Calculated properties

crystal  space group  case  method  remark  result
orthorhombic chromium(III) oxide chloride  Pmmn, #59  2D sheet, 2-layer slab  rev-vdW-DF2  -  IP 5.79 eV
cubic perovskite strontium ferrate(IV)  -  N at the O position, sublattice concentration 1/24  DFT (PBEsol)  -  density of electronic states g(E) within roughly 0.4 eV on either side of the Fermi level 0.295 states/eV per atom; spin polarization near the Fermi level -11.85 %; net magnetic moment of the simulation cell (spin only) 26.73 μ_B; maximum local spin moment 2.702 μ_B
Fe2TlS2  I4/mmm  Co substituting for Fe, 1 in 10  DFT-LDA  doubtful: it includes the strain energy of another functional's geometry  substitution energy 0.28 eV
delafossite silver aluminium oxide  R-3m, #166  Rh at the Ag position, sublattice concentration 1/7  DD-RSH-CAM  -  theoretical E_gap (HOMO-LUMO) 2.159 eV; net magnetic moment of the simulation cell (spin only) 0.000 μ_B; maximum local spin moment 0.000 μ_B
rhombohedral barium bismuth oxide  -  Re at the Bi position (site 1 of 2), sublattice concentration 1/6  PET-OMat-S (machine-learned potential)  -  substitution energy -3.64 eV
tetragonal Zn6NiMn  P4/mmm, #123  neutral missing Zn atom (site 2 of 2), 32-atom cell, chemical potentials of the pure elements  r2SCAN+rVV10  -  formation enthalpy 1.17 eV
orthorhombic Eu2OI2  Ibam, #72  Cl at the O position, sublattice concentration 1/6  DFT (PBEsol)  doubtful  net magnetic moment of the simulation cell (spin only) 84.78 μ_B; maximum local spin moment 6.715 μ_B
(1 0 0) stannite copper cadmium germanium sulfide surface  -  slab thickness = 13.6 Å  DFT (PBEsol)  -  surface energy 0.85 J/m2
(1 1 0) orthorhombic HgCu2SiS2Se2 surface  Fmm2, #42  slab thickness = 11.1 Å  DFT (r2SCAN)  -  theoretical smallest valence-to-conduction band gap at the same k-point 0.328 eV
monoclinic TiZr2S6  C2/m, #12  -  DFT (r2SCAN)  -  directionally averaged hole effective mass (harmonic mean) 0.344 m0
tetragonal MgB2S4  I4/m, #87  -  PBEsol+D3(BJ)  doubtful: it includes the strain energy of another functional's geometry  ΔH_f -0.76 eV atom⁻¹
orthorhombic AlRuZr  Cmcm, #63  -  DFT (PBEsol)  -  Debye temperature from elastic constants 406.6 K
monoclinic Mo2TaSi6  C2/m, #12  -  DFT (r2SCAN)  -  unit-cell parameter a 12.09 Å; b 4.565 Å; cell parameter along the c axis 4.572 Å; crystallographic density D_x 7.259 g/cm3; nearest-neighbor distance averaged over all atoms 2.621 Å; β (conventional cell) 101.0 °
YRuPdSi2  I-4m2  Pb substituting for Si, 1 in 10  SCAN+rVV10  doubtful: it includes the strain energy of another functional's geometry  substitution energy 2.50 eV
tetragonal SnGeSi  I-4m2, #119  neutral missing Ge atom, 30-atom cell, chemical potentials of the pure elements  GAM  doubtful: it includes the strain energy of another functional's geometry  formation enthalpy 2.07 eV
SrNi2Ga2  Cmme  Pd substituting for Ni (5-fold site), 1 in 12  r2SCAN+rVV10  -  substitution energy -0.97 eV
YbNi2As2  Fmmm  -  GAM  -  density of electronic states g(E) within roughly 0.4 eV on either side of the Fermi level 0.533 states/eV per atom
tetragonal RhCaGeSi2  I4mm, #107  neutral missing Ge atom, simulation box of 25 atoms  DFT-LDA  -  density of electronic states g(E) within roughly 0.4 eV on either side of the Fermi level 0.421 states/eV per atom
Ga6P2AsSb3  P3m1  neutral Sb-on-P antisite (site 1 of 2), 36-atom cell  DFT (PBEsol)  -  theoretical E_gap (HOMO-LUMO) 0.000 eV
BaFeRhP2  I-4m2  neutral Ba vacancy, 25-atom cell  vdW-DF-cx  -  density of electronic states g(E) within roughly 0.4 eV on either side of the Fermi level 0.406 states/eV per atom
Cs3MgH5  I4/mcm  Sb substituting for Mg, 1 in 4  DFT (PBEsol)  -  net magnetic moment of the simulation cell (spin only) 1.001 μ_B; maximum local spin moment 0.155 μ_B
ZnAlGaSiAs4  I-4  -  DFT (PBEsol)  doubtful  direction-averaged optical dielectric constant 12.18; static refractive index n(0) averaged over directions 3.490
(0001) rhombohedral GaFe6 surface  R-3m, #166  slab thickness = 17.1 Å  DFT (r2SCAN)  -  nearest-neighbor distance averaged over all atoms 2.441 Å; distance between the top and bottom atomic planes of the slab 16.53 Å; minimum distance between any two atoms 2.404 Å
SnGe3Te4  Amm2  -  r2SCAN+rVV10  -  Sn–neighbour distance averaged over the 6 closest atoms 3.057 Å
orthorhombic SnCu4Ba2Ge3  C222, #21  Bi at the Ge position (4-fold site), sublattice concentration 1/9  DFT (PBEsol)  -  density of electronic states g(E) within roughly 0.4 eV on either side of the Fermi level 0.506 states/eV per atom
monoclinic NiCo6Ti5  C2/m, #12  neutral Co-on-Ti antisite (site 1 of 3), simulation box of 24 atoms  hybrid DFT (HSE06)  -  density of electronic states g(E) within roughly 0.4 eV on either side of the Fermi level 0.292 states/eV per atom; spin polarization near the Fermi level 47.07 %; net magnetic moment of the simulation cell (spin only) 13.24 μ_B; maximum local spin moment 2.272 μ_B
zircon-type scandium orthovanadate  I4_1/amd, #141  Pb at the Sc position, 12.5% Pb-doped  r2SCAN+rVV10  -  net magnetic moment of the simulation cell (spin only) 1 μ_B; maximum local spin moment 0.224 μ_B
tetragonal Pd3TiPt4Si2Ge2  I4mm, #107  -  PET-OMat-S (machine-learned potential)  -  shear modulus (VRH average) 35.77 GPa; Young's modulus (Voigt–Reuss–Hill average) 99.72 GPa; ω_max(Γ) of the simulation cell 406.6 cm^-1; E_mix (ref. Pt2Pd2SiGe and Pt2Ti2SiGe, both P4mm) 41.13 meV/atom; VRH Poisson's ratio 0.394; speed of sound (longitudinal, polycrystalline) 4.177 km s⁻¹
tetragonal Al4AuPt3Y2  P-4m2, #115  neutral Au-on-Y antisite, simulation box of 30 atoms  vdW-DF2  -  density of electronic states g(E) within roughly 0.4 eV on either side of the Fermi level 0.542 states/eV per atom
(1 0 0) tetragonal SnInZn2Ba surface  P4/nmm, #129  slab thickness = 9.3 Å  vdW-DF-C09  doubtful  density of electronic states g(E) within roughly 0.2 eV on either side of the Fermi level 0.391 states/eV per atom
double perovskite barium holmium niobate  -  -  PBEsol+SOC  -  maximum local spin moment 3.718 μ_B; maximum on-site orbital magnetic moment (absolute value) 3.058 μ_B
Cs4RhO4  I4/m  (100) surface, 17.2 Å film  DFT (PBEsol)  not the ground state  net magnetic moment μ 0.33 μB/atom